Simulation summary

According to DFT (PBEsol), rhombohedral ordered Mg0.2Hg0.8S0.8Se0.2 (R3m, rhombohedral) (remark: without LO-TO splitting) has a highest phonon wavenumber at q = 0 (without LO–TO splitting) of 348 1/cm.
At the r2SCAN meta-GGA level, tetragonal Al2PbPtSr (I4mm, tetragonal) (remark: without LO-TO splitting) shows a highest phonon wavenumber at q = 0 (without LO–TO splitting) of 299 1/cm.
According to r2SCAN meta-GGA, tetragonal At2CsFr (P4/mmm, tetragonal) (remark: without LO-TO splitting) has a highest phonon wavenumber at q = 0 (without LO–TO splitting) of 53 1/cm.
At the DFT (PBEsol) level, tetragonal Nb2Ru (I4/mmm, tetragonal) (remark: without LO-TO splitting) shows a highest phonon wavenumber at q = 0 (without LO–TO splitting) of 247 1/cm.